Computed values

Within r2SCAN+rVV10, 4H hexagonal PbTiO3 (stress-free) (remark: not checked against measurements; functionals give different forms of the perovskite cell; functionals give different forms of the 4H hexagonal cell; the 4H hexagonal cell's phonons weren't tested) is found to have a relative energy (perovskite = 0) of 328.8 meV per formula unit. A Mg-for-Zr substitution (Mg(Zr)) in tetragonal zirconium(IV) oxide was studied in HSE06, where its d_min(Mg–O), q = +2 equals 2.02 Å, its off-center displacement of Mg (charge state +2) equals 0.30 Å, its d_min(Mg–O), q = 0 equals 1.99 Å, its off-center displacement of Mg (charge state 0) equals 0.31 Å, its d_min(Mg–O), q = -2 equals 2.06 Å and its off-center displacement of Mg (charge state -2) equals 0.00 Å. Within PBEsol, Mg3Ir (space group P63/mmc) (r2SCAN structure) is found to have a vF (Fermi-surface average) of 7.19 ×10⁵ m/s. Within HSE06 (partly with r2SCAN force constants) + T-matrix and Boltzmann transport, a La-for-Ga substitution (La(Ga)) in monoclinic gallium sesquioxide (octahedral Ga position, charge q = 0, isotropic average) (remark: the same calculation in r2SCAN missed its lab check) is found to have a defect density threshold for 10% suppression of κph at room temperature of 2e+19 cm⁻³ and a defect density threshold for 50% suppression of κph at room temperature of 3.6e+20 cm⁻³. the gas-phase ion-pair formation e⁻ + ZrBr4 → ZrBr3⁺ + Br⁻ + e⁻ was studied in ωB97M-V//ωB97X-D3(BJ) (remark: not checked against measurements), where its thermodynamic threshold energy at 0 K equals 8.58 eV. PhSH adsorbed on amorphous Si2N2O with 1.7 NH2, 3.4 OH and 3.4 NH per nm² (molecular adsorbate, areal density 0.85 nm⁻²) was studied in r2SCAN+rVV10 (remark: one small patch, and a learned potential made the glass; the surface is metastable, as it has a lower form), where its shortest S-H···O hydrogen bond length, from adsorbate H to acceptor O equals 2.26 Å. Within optB88-vdW//rev-vdW-DF2, the reaction Ti(N(CH3)2)2* → Ti(N(CH3)2)* + N(CH3)2* on Si-terminated C54-TiSi2(111) (remark: the same calculation in rev-vdW-DF2 missed its lab check) is found to have an ETS − EIS, with the adsorbed reactant as initial state of 0.21 eV. An O atom (bonded to 1 In and 2 Ga; 3.51 Å from the defect) at interstitial H (charge +1; as a hydroxyl; nearest metals Ga at 2.4 Å, Zn at 2.6 Å, Ga at 3.2 Å, In at 3.2 Å and Ga at 3.4 Å) in InGaZnO4 (amorphous, low density, 4.75 g/cm³) was studied in LAK on r2SCAN geometries (remark: such values missed their lab check; a learned potential made the glass; includes a lasting rearrangement of the glass), where its C_Q (e²qQ/h) of ¹⁷O equals 4.45 MHz. Within ωB97M-V//ωB97X-D3(BJ), the gas-phase dissociative electron attachment e⁻ + LaO → La + O⁻ (remark: not checked against measurements; includes a large, rough spin-orbit shift; an atom's spin-orbit lowering may be too small) is found to have a thermodynamic threshold energy at 0 K of 6.25 eV. Within r2SCAN+rVV10 on r2SCAN geometries, an extra Na atom in amorphous Zr2Al2O7 (charge +1, mean over cells) (remark: not checked against measurements; a learned potential made the glass) is found to have an Em (10 Å, from lowest-energy site) of 2.32 eV. Within B3LYP-D4/C-PCM, the second transition state in the aqueous cleavage of the Si-Si bond of SiH2(SiH3)-SiH3 (a cluster model of silicon) by F⁻ (1 further explicit water, etchant at 1 mol/L, associative path; at this point: Si-Si breaks) is found to have a r(Si–Si_leaving) of 3.707 Å and an imaginary frequency magnitude of 167 cm⁻¹. Within RPBE//rev-vdW-DF2, Rh(CH3)Cl2* on Al/Rh-terminated RhAl(110) (remark: the same calculation in rev-vdW-DF2 missed its lab check) is found to have a formation energy relative to Rh(s), CH4(g), HCl(g) and H2(g) of 0.20 eV. A Zn atom (neighbours O at 1.84, 1.89 and 1.95 Å; nearest metal Ga at 2.91 Å; 2.4 Å from the defect) at an O vacancy (charge +2; the missing O was bonded to 1 Ga and 2 Zn; nearest metals Zn at 2.4 Å, Zn at 2.6 Å, Ga at 2.8 Å, Ga at 3.4 Å and Ga at 3.4 Å) in In-Ga-Zn oxide (amorphous, 1:3:2 metal atomic ratio) was studied in LAK on r2SCAN geometries (remark: such values missed their lab check; a learned potential made the glass), where its ⁶⁷Zn C_Q equals 53.9 MHz and its asymmetry parameter η of the electric field gradient tensor equals 0.40. Within r2SCAN+rVV10, the band of the umbrella of CH3 bonded to Si (3 modes per cell) at the reacting site after the step Si-H* + SiMe3(NMe2) → Si-SiMe3* + HNMe2 on 4H-SiC(0001), with one H on each top Si atom (1.0 nm² cell) (remark: the product may have lower forms) is found to have a lowest harmonic frequency in the band of 1254 cm⁻¹, a highest harmonic frequency in the band of 1272 cm⁻¹, a harmonic wavenumber for polarization perpendicular to the surface of 1272 cm⁻¹ and a harmonic frequency for in-plane polarization of 1254 cm⁻¹. Within DD-r2SCAN, a H–Au defect pair (H(i)–Au(Si)) in elemental silicon-I (net magnetization 2 μB (q = 0), 1 μB (q = -1)) (remark: the spin is unsure; such values missed their lab check) is found to have an E_rel (q = 0, from the q = -1 geometry) of 0.18 eV and an E_rel (q = -1, from the q = 0 geometry) of 0.16 eV. The reaction [C5H14NSi]* + AlCl3 → Cl* + [C5H14NSi]AlCl2* at a full inhibitor layer of (dimethylamino)trimethylsilane (bound by SiMe3(NMe2) → SiC5H14N* + ½ H2; 1.9 per nm²) on bare ruthenium(0001) (1.57 nm² periodic slab, gas held at 10 Pa) was studied in transition-state theory on r2SCAN+rVV10 (remark: not checked against measurements; from a constrained structure, not a true saddle; other bonds change too; with estimated vibrations), where its log10 of the site-normalised net rate (s⁻¹) at 150 °C, parallel reactions not considered equals -8.6, its log10 of the site-normalised net rate (s⁻¹) at 250 °C, parallel reactions not considered equals -4.5 and its log10 of the site-normalised net rate (s⁻¹) at 350 °C, parallel reactions not considered equals -2.9. The reaction O-H* + HfI4 → O-HfI3* + HI (first ligand exchange) on hydroxylated α-Al2O3(0001), with 15.3 bridging OH per nm² (1.37 nm² cell) was studied in RPBE//r2SCAN+rVV10 (remark: not checked against measurements), where its energy change on going from the separated reactants to the separated products equals -0.18 eV, its reaction energy from separated reactants to separated products, best site found equals -0.54 eV, its reaction energy to the adsorbed product state, referenced to the separated reactants, before desorption equals -0.17 eV and its desorption energy of the gaseous product equals -0.01 eV. Ru_3 adsorbed on pristine CoSi2(111) with an outermost Si-Co-Si trilayer (lowest-lying isomer found, unreacted with the support) was studied in r2SCAN+rVV10 (remark: this method missed its lab check; rests on an intact structure that is metastable against reacting with the surface; the flat form isn't level), where its Eb = [n E_adatom/slab − E_cluster/slab − (n − 1) E_slab]/n equals -0.57 eV, its energy to remove one atom from the cluster as an isolated adatom equals 0.12 eV, its formation energy per atom relative to the bulk metal equals 0.31 eV and its per-atom atomization energy of the supported cluster, to free atoms and the bare surface equals 6.36 eV. An O atom (bonded to 1 In, 1 Ga and 1 Zn; 3.97 Å from the defect) at interstitial H (charge -1; as H on metal; nearest metals In at 2.0 Å, Ga at 2.1 Å, In at 2.2 Å, Ga at 2.6 Å and Ga at 3.0 Å) in amorphous In-Ga-Zn oxide (In:Ga:Zn = 2:2:1) was studied in r2SCAN (remark: not checked against measurements; a learned potential made the glass; usually not the lowest form at this charge; without the cell's charged background, about 0.2 eV higher per unit of positive charge; with the core hole its sign may differ), where its initial-state contribution to the O 1s binding energy shift from the average over O atoms in the defect-free film equals -0.48 eV and its initial-state O 1s core-level shift (CLS) from the same atom's binding energy in the pristine structure equals -0.24 eV. the Nb⁻ + O channel of DEA to gaseous NbO was studied in B2GP-PLYP-D3(BJ)//ωB97X-D3(BJ) (remark: not checked against measurements; an atom's spin-orbit lowering may be too small), where its thermodynamic threshold energy at 0 K equals 7.12 eV. gaseous C5F10O (name: perfluoro(3-methyl-2-butanone)) was studied in ωB97X-D3(BJ), where its zero-point vibrational energy (ZPVE) equals 1.756 eV. Within HSE06 ΔSCF on r2SCAN geometries, an O atom (of a hydroxyl; neighbours Ga at 1.91 Å (which has 4 O), Ga at 2.02 Å (4 O); H at 0.975 Å; 0.97 Å from the defect) at an O vacancy holding two H (charge +2; as one H on metal and a hydroxyl; the missing O was bonded to 3 Ga; nearest metals Ga at 1.6 Å, Ga at 2.0 Å, Ga at 2.7 Å, Ga at 3.4 Å and Ga at 3.4 Å) in non-crystalline Ga-Zn oxide of metal composition Ga:Zn = 2:1 (remark: a learned potential made the glass; includes a lasting rearrangement of the glass; without the cell's charged background, about 0.2 eV higher per unit of positive charge) is found to have a core-electron binding energy shift ΔCEBE of O 1s from the O mean in the defect-free film of 1.80 eV. An In atom (neighbours O at 2.10, 2.11, 2.12, 2.16 and 2.20 Å; nearest metal Zn at 3.03 Å; 5.16 Å from the defect) at an O vacancy (charge +1; the missing O was bonded to 1 In, 1 Ga and 2 Zn; nearest metals Ga at 1.8 Å, Zn at 2.0 Å, In at 2.5 Å, Zn at 2.6 Å and Ga at 3.2 Å) in In-Ga-Zn oxide (amorphous, 1:1:4 metal atomic ratio) was studied in HSE06 on r2SCAN geometries (remark: a learned potential made the glass; this form is never the stable one in HSE06), where its s-orbital spin population in the atom's PAW sphere equals 0.001 electrons, its α minus β p-electron population in the atom's PAW sphere equals 0.001 electrons and its nd↑ − nd↓ in the atom's PAW sphere equals 0.000 electrons. Within PBE0-D3(BJ)//ωB97X-D3(BJ), gaseous RuO4 (name: ruthenium tetroxide) (remark: not checked against measurements) is found to have a vertical electron affinity of 2.72 eV and an EA (adiabatic) of 3.14 eV. Within harmonic transition-state theory on r2SCAN+rVV10//rev-vdW-DF2, the loss of one H atom from adsorbed BH3 to the Mo(110) surface, leaving BH2* and H*, at a fluorine precoverage of 10.7 atoms per nm² (surface cell area 1.12 nm²) (remark: the same calculation in rev-vdW-DF2 missed its lab check on clean surfaces' barriers; the layer has a lower arrangement that the search missed; the layer rearranges into a higher form than its reference, and a lower one may exist; any barrier to entering the layer is left out) is found to have a log₁₀ of the reaction probability per gas-surface collision at 300 °C, without blocking by the layer of 0.0. Within r2SCAN+rVV10, the reaction Si-CH3 + H2O → Si-OH + CH4 of one molecule with one Si-CH3 bond in OSG (SiCOH) with one methyl group per three Si atoms (modeled as Si30C10O55H30) (for a single bond of 1.83 Å chosen as representative, the attacked Si having 3 O and 1 C nearest neighbours and the leaving C having 3 H and 1 Si at 110°, 111° and 111° to the bond, before the molecule is introduced) (remark: the glass is a bond-switching model) is found to have a net Bader charge of the silicon atom under attack of 3.15 e and a net atomic charge of the leaving C from Bader analysis of -0.80 e. the gas-phase ion-pair formation e⁻ + TaCl4(NHMe) → TaCl4⁻ + NHMe⁺ (rearranged) + e⁻ was studied in ωB97M-V//ωB97X-D3(BJ) (remark: not checked against measurements; a ground state's spin is unsure), where its thermodynamic threshold energy at 0 K equals 7.38 eV. gaseous Co(OH)⁻ (quartet, anion of: hydroxocobalt) was studied in ωB97M-V//ωB97X-D3(BJ) (remark: the doublet is spin-contaminated, so the true gap may differ much), where its ΔE_elec (doublet − quartet) equals 0.61 eV. Within r2SCAN+rVV10, isolated Na atom on defective free-standing ML 1T-ZrS2 (one V_S, upper S sublayer) (binding site reached from above the sheet) is found to have a Bader charge of Na of 0.90 e, a Hirshfeld moment on Na of 0.03 μ_B, a net spin moment of 1 μ_B and a nearest-neighbor Na–S distance of 2.73 Å. cubic zirconium(III) nitride (r2SCAN lattice parameters and atomic positions) was studied in r2SCAN, where its specific Sharvin conductance, (001) plane equals 1.06 ×10¹⁵ S/m², its specific Sharvin conductance, (110) plane equals 1.14 ×10¹⁵ S/m² and its specific Sharvin conductance, (111) plane equals 1.17 ×10¹⁵ S/m². Within r2SCAN, interstitial H in amorphous In-Ga oxide (In:Ga = 1:5) (180-atom sample no. 4) (remark: a learned potential made the glass; not checked against measurements; the RPA puts such levels lower in energy) is found to have a (+1/-1) CTL below the CBM (minimum-energy site for each charge, hydridic H only at -1) of -0.45 eV and a depth of the thermodynamic transition level ε(+1/-1) below the CBM, using the most stable site for each charge of -0.38 eV. RuI3 adsorbed on Al-terminated RuAl(100) was studied in RPBE//rev-vdW-DF2 (remark: the same calculation in rev-vdW-DF2 missed its lab check on binding energies; some starts fell apart, so it may be short-lived), where its ΔG of adsorption at 200 °C and a pressure of 10 Pa, harmonic adsorbate model equals -2.94 eV, its ΔG of adsorption at 300 °C and a pressure of 10 Pa, harmonic adsorbate model equals -2.64 eV and its ΔG of adsorption at 400 °C and a pressure of 10 Pa, harmonic adsorbate model equals -2.35 eV.